Computed values

[GGA-PBEsol] CuAu-ordered Ga0.5Al0.5As: lattice constant a = 4.012 Å, lattice constant c = 5.669 Å, density = 4.486 g/cm³, mean distance to the nearest neighbour = 2.456 Å, mean distance from As to its 4 nearest neighbours = 2.456 Å